Ca2RbCsF6 in Fm-3m, No. 225
functional: r2SCAN+rVV10
formation energy per atom: -3.77 eV/atom

RhMo3 in Pm-3n, No. 223
functional: time-dependent LDA
energy loss at the strongest EEL peak by time-dependent density functional theory: 25.3 eV

AlLiRb2F6 in R-3m, No. 166
functional: r2SCAN
ε(0): 8.4

Bi2PbSe4 in R-3m, No. 166
functional: HSE06
calculated Eg^dir: 0.90 eV
expt.: band gap = 0.32 eV

perovskite-type rubidium niobate in Amm2, No. 38
functional: HSE06
calculated Eg^dir: 4.66 eV

HgCa3Ge in P4/nmm, No. 129
functional: r2SCAN
max. atomic moment: 0.03 μ_B
magnetization: 0.02 T
modulus of the electron spin polarization P(EF): 23 %

KBH4 (potassium tetrahydridoborate) in F-43m, No. 216
functional: r2SCAN
hydrostatic piezoelectric coefficient dh: 0.0 pC/N
maximum shear piezoelectric coefficient: 25.5 pC/N
maximum thickness-shear electromechanical coupling coefficient k²: 10.9 %

Ga3Mg2Li in P63/mmc, No. 194
functional: r2SCAN
mean atomic volume: 17.7 A^3/atom

AlB2-type VB2 in P6/mmm
functional: r2SCAN
inverse absorption coefficient α⁻¹ at 30.4 nm from time-dependent density functional theory: 26.1 nm
inverse absorption coefficient α⁻¹ at 58.4 nm from time-dependent density functional theory: 6.9 nm
TDDFT reflectance at 30.4 nm: 0.31 %
TDDFT reflectance at 58.4 nm: 40.0 %

Pt2TiLi in I4/mmm, No. 139
functional: r2SCAN
magnetization M: 0.00 μB per atom

CuNa2CsO2 in Pnnm, No. 58
functional: r2SCAN
magnetization M: 0.00 μB per atom

NiGe3P4 in I-42m, No. 121
functional: r2SCAN+rVV10
magnetization M: 0.00 μB per atom

Ta2TiS6 in P-31m, No. 162
functional: r2SCAN+rVV10
photon-energy span of the hyperbolic band: 0.43 eV
chroma C*: 16
L*: 69
a* value: -4
yellowness (b*): 16
lowest principal plasma energy: 1.40 eV

NaCu6Se4 in R-3m
functional: r2SCAN+rVV10, from the optical spectrum
intraband plasma energy ħω_p: 2.07 eV

PdMgCa in Pnma, No. 62
functional: r2SCAN
solar absorptance αs (flat surface): 30 %
negative of the ratio of the real to the imaginary part of the permittivity at 633 nm: 1.24
reflectance at 633 nm: 74 %
visible light transmittance of a film 10 nm thick: 40 %
ΔR between polarizations at 633 nm: 3 points

SnPt2Mg2 in P3m1, No. 156
functional: r2SCAN
ρ: 9.88 g/cc
energy above the convex hull of competing phases: 23 meV per atom
E_coh: 4.39 eV/atom
DOS(EF): 0.41 per eV per atom

Ir3ScB in Pm-3m, No. 221
functional: r2SCAN
ρ: 15.05 g/cc
E_coh: 7.02 eV/atom
DOS(EF): 0.417 per eV per atom

HfW3O8 in P3m1, temperature: 300
functional: PET-MAD, anharmonic (SCPH), on a structure that the potential relaxed and DFT didn't
static frequency of the softest supercell mode at 300 K from SCPH with an MLIP: 54 cm-1
SCPH static frequency of the lowest cell-doubling phonon at 300 K with an MLIP: 63 cm-1
static SCPH frequency of the lowest zone-center optical mode (when polar) at 300 K using an MLIP: 123 cm-1
degree of anharmonicity σ at 300 K from SCPH with a machine-learning potential: 0.19
F_vib(300 K, SCPH, MLIP): 46.9 meV per atom
dynamical stabilization temperature (SCPH, machine-learned potential): 0.0 K

RbSbO3 in I41md, No. 109
functional: r2SCAN
formation energy per atom: -1.70 eV/atom

Si2O9P2 in P-1, No. 2
functional: r2SCAN
formation energy per atom: -2.58 eV/atom

BiBaLi in Pnma, No. 62
functional: HSE06+D3
calculated Eg^dir: 0.84 eV
ρ: 6.58 g/cc

NiAs-type scandium monotelluride in P63/mmc, No. 194
functional: r2SCAN+rVV10
photon-energy span of the hyperbolic band: 0.00 eV
chroma C*: 7
L*: 55
a* value: 7
yellowness (b*): -3
lowest principal plasma energy: 2.76 eV

Li2RhSn in F-43m
functional: PBEsol
magnetization M: 0.00 μB per atom

Na2ZnN12 in I-42m, No. 121
functional: HSE06
calculated Eg^dir: 5.20 eV